{"formula": "reaction CCH2CHC* + O* → CCHCHC* + OH* on the Rh(211) surface", "xc": "harmonic transition-state theory on rev-vdW-DF2", "remark": "this method missed its lab check on barriers", "log10 of the forward rate constant in s⁻¹ (200 °C, per site at unit coverages)": 4.7, "log10 of the forward rate constant in s⁻¹ (300 °C, per site at unit coverages)": 6.2, "log10 of the forward rate constant in s⁻¹ (400 °C, per site at unit coverages)": 7.2, "log10 of the backward rate constant in s⁻¹ (300 °C, per site at unit coverages)": 2.0}
{"formula": "decomposition of chemisorbed SiI into iodine and silicon adatoms on Mo(110) pre-covered with 16.9 silicon atoms per nm²", "case": "1.12 nm² cell", "xc": "harmonic transition-state theory on r2SCAN+rVV10//rev-vdW-DF2", "remark": "the same calculation in rev-vdW-DF2 missed its lab check on clean surfaces' barriers; the surface itself rearranges; the barrier may be too high, as the path starts above the reactants' lowest state; the saddle has no imaginary mode on a rigid slab", "log10 of the forward rate constant in s⁻¹ (200 °C)": 8.5, "log10 of the forward rate constant in s⁻¹ (300 °C)": 9.3, "log10 of the forward rate constant in s⁻¹ (400 °C)": 9.9}
{"formula": "reaction Ru(cymene)(chd)* → Ru(cyclo[C(CH(CH3)2)CHCHC(CH2)CHCH])(chd)* + H* on Ru(0001) precovered with 3.8 NH per nm²", "case": "1.59 nm² cell, chd: 1,3-cyclohexadiene, cymene: p-cymene", "xc": "harmonic transition-state theory on rev-vdW-DF2", "remark": "this method missed its lab check on clean surfaces' barriers; may be too fast, as any rise to the separated fragments isn't counted", "log10 of the forward rate constant in s⁻¹ (200 °C)": 10.6, "log10 of the forward rate constant in s⁻¹ (300 °C)": 10.9, "log10 of the forward rate constant in s⁻¹ (400 °C)": 11.2}
{"formula": "reaction Ti(CH3NCH2)(N(CH3)2)2(Cp)* → Ti(N(CH3)2)2(Cp)* + CH3NCH2* on Al-terminated Al3Ti(110)", "xc": "harmonic transition-state theory on RPBE//rev-vdW-DF2", "log10 of the forward rate constant in s⁻¹ (200 °C)": 6.4, "log10 of the forward rate constant in s⁻¹ (300 °C)": 7.4, "log10 of the forward rate constant in s⁻¹ (400 °C)": 8.1, "log10 of the backward rate constant in s⁻¹ (300 °C, per site at unit coverages)": -0.6}
{"formula": "Langmuir–Hinshelwood step cyclo[CCH2CH2CHCHCH2CH2CH](a) + O(a) → cyclo[CCH2CH2CCHCH2CH2CH](a) + OH(a) over Ir(211)", "xc": "harmonic transition-state theory on optB88-vdW//rev-vdW-DF2", "remark": "the same calculation in rev-vdW-DF2 missed its lab check on barriers", "log10 of the forward rate constant in s⁻¹ (200 °C, per site at unit coverages)": -3.9, "log10 of the forward rate constant in s⁻¹ (300 °C, per site at unit coverages)": -0.9, "log10 of the forward rate constant in s⁻¹ (400 °C, per site at unit coverages)": 1.2, "log10 of the backward rate constant in s⁻¹ (300 °C, per site at unit coverages)": -1.4}
{"formula": "the reaction RhCp(CO)* → Rh(CO)* + (Cp)* on Si-terminated MnP-type RhSi(011) (axes b < a < c)", "xc": "harmonic transition-state theory on RPBE//rev-vdW-DF2", "remark": "a much lower path may exist; DFT didn't follow the whole path", "log10 of the forward rate constant in s⁻¹ (200 °C)": -5.0, "log10 of the forward rate constant in s⁻¹ (300 °C)": -2.2, "log10 of the forward rate constant in s⁻¹ (400 °C)": -0.2, "log10 of the backward rate constant in s⁻¹ (300 °C, per site at unit coverages)": 0.9}
{"formula": "decomposition step of surface-bound cyclic CH2CH2CH2CH2CH2CH2CHCH to cyclic CH2CH2CH2CHCH2CH2CHCH plus adsorbed H on Cu(111)", "xc": "harmonic transition-state theory on rev-vdW-DF2", "remark": "this method missed its lab check on barriers", "log10 of the forward rate constant in s⁻¹ (200 °C)": -2.0, "log10 of the forward rate constant in s⁻¹ (300 °C)": 0.6, "log10 of the forward rate constant in s⁻¹ (400 °C)": 2.4, "log10 of the backward rate constant in s⁻¹ (300 °C, per site at unit coverages)": 9.2, "log10 of the reaction probability per collision from the gas (300 °C)": -9.9}
{"formula": "SiI2OCH3_ads → SiIOCH3_ads + I_ads on silicon-terminated TaSi2(10-12)", "xc": "harmonic transition-state theory on r2SCAN+rVV10//rev-vdW-DF2", "remark": "the same calculation in rev-vdW-DF2 missed its lab check on barriers", "log10 of the forward rate constant in s⁻¹ (200 °C)": 9.7, "log10 of the forward rate constant in s⁻¹ (300 °C)": 10.1, "log10 of the forward rate constant in s⁻¹ (400 °C)": 10.4}